niobium monocarbide (NbC) [Fm-3m], osmium diffusion by exchange with a vacancy, on the C sublattice, in a pair with one C vacancy
functional: optB86b-vdW on r²SCAN geometries
remark: not checked against measurements; activation energies built on it missed their lab check
3D migration barrier: 2.33 eV
energy of the highest solute–vacancy exchange transition state above the lowest-energy solute–vacancy pair: 1.15 eV